| formula | space group | system | functional | remark | specific surface energy [J/m^2] | experimental value |
|---|---|---|---|---|---|---|
| LaCo2As2 (101) | No. 139 | film 7.5 angstroms in thickness | PET-OMat-S (machine-learned potential) | - | 0.88 | - |
| TaGeSb (100) | No. 129 | film 11.1 angstroms in thickness | r2SCAN+SOC | doubtful: it includes the strain energy of another functional's geometry | 1.50 | - |
| Hf4ZrC2N3 (100) | No. 12 | film 4.7 angstroms in thickness | PET-OMAD-S (machine-learned potential) | - | 3.15 | - |
| Ni3Al | Pmmn | (100) surface, 4.0 Å film | MS-PBEl | doubtful: it includes the strain energy of another functional's geometry | 2.07 | - |
| Y6Rh5Pd (010) | No. 65 | film 21.5 angstroms in thickness | PET-OMat-S (machine-learned potential) | - | 1.15 | - |
| ZrTaO4 (001) | No. 14 | film 10.5 angstroms in thickness | PBEsol | - | 1.15 | - |
| MgSnP (100) | No. 129 | film 17.5 angstroms in thickness | r2SCAN+SOC | doubtful: it includes the strain energy of another functional's geometry | 0.51 | - |
| Sc2BiSbO8 | Cmmm | (010) surface, 3.5 Å film | r2SCAN+D3(BJ)-ATM | - | 1.18 | - |
| LaPt4Zn2Al | R-3m | (10-10) surface, 3.7 Å film | PBEsol | - | 1.44 | - |
| GaP (0001) | No. 166 | film 6.4 angstroms in thickness | PET-MAD-S 1.6 (machine-learned potential) | - | 0.94 | GaP (F-43m): surface energy 1.5 J/m² (single crystal, (110) face, indentation bend fracture) |
| La4InGa2 (10-11) | No. 166 | film 4.5 angstroms in thickness | PET-OMat-S (machine-learned potential) | - | 0.68 | - |
| LaAgCuGe2 (100) | No. 119 | film 6.4 angstroms in thickness | SevenNet-0 (machine-learned potential) | - | 0.93 | - |